According to r2SCAN+rVV10, the band of the rock of CH3 bonded to Si (the highest in wavenumber of 3 such; 3 modes per cell) at the reacting site before the step O-SiMe3* + SiCl4 → O-SiCl3* + SiMe3Cl (earlier: SiMe3(NMe2) binds at O-H and loses NMe2 as HNMe2) on (101)-oriented alpha-cristobalite SiO2 with 4.9 Q3 Si-OH surface sites per nm² (in-plane cell area of 1.6 nm²) (remark: such values missed their lab check in r2SCAN+rVV10) has a ν̃_harm of the band's lowest-wavenumber component of 852 cm^-1, a harmonic vibrational frequency of the band's highest mode of 875 cm^-1, a harmonic IR band position for out-of-plane polarization of 875 cm^-1 and a band position (harmonic, electric vector parallel to the surface) of 855 cm^-1.
At the r2SCAN+rVV10 level, a Br atom (bonded to H, and to Hf of the surface; donating an H bond to F) of intact adsorbed HBr on a-HfO2 (6.7 F/nm²) (adsorbate coverage of 0.84 per nm²) (remark: one small patch, and a learned potential made the glass; the surface is metastable, as it has a lower form; at best metastable, as a reacted form is lower; a bond of the surface opens) shows an interatomic distance between bonded Br and H atoms of 1.57 Å, a distance from adsorbate Br to the bonded surface Hf atom of 2.82 Å, a H···acceptor distance of the hydrogen bond donated to F of 1.30 Å and a height relative to the topmost heavy atom of the surface before adsorption of 0.0 Å.